When Mg3Cd3HfO8 (C2/m) is calculated with HLE16, the ε∞ (isotropic average) is 3.465 and the n∞ (orientational average) is 1.861.
We ran PBEsol on Ta5MoCN5 (P3m1, No. 156) and found that its enthalpy of formation is -1.03 eV atom⁻¹.
We ran HSE06 on Ga2NSb (Pmc2_1, No. 26) (at 6 GPa) and found that its DOS within ~0.2 eV of EF is 0.122 states/eV per atom.
We ran HSE06 on CsMgTlF4 (I4mm, No. 107) and found that its average electron effective mass is 0.63 m_e.
When AgCuIn2Te4 (I-4) is calculated with PET-MAD-S 1.6 (machine-learned potential), the average volume per atom is 32.1 Å^3/atom.
We ran PBEsol on Hf3Zr (Pm-3m, No. 221) and found that its DOS within ~0.2 eV of EF is 1.472 states/eV per atom, its mean magnitude of the group velocity on the Fermi surface is 4.127 10⁵ m/s, its unscreened plasma energy averaged over polarisation directions is 6.358 eV and its mean ρ0 × λ over crystal directions is 6.077 10⁻¹⁶ Ω m².
When Ca3CdF8 (Pm-3m, No. 221) is calculated with PBEsol, the enthalpy of formation is -3.52 eV atom⁻¹.
When Cd2HgMg2S5 (R3m, No. 160) is calculated with HISS, the average electron effective mass is 0.21 m_e.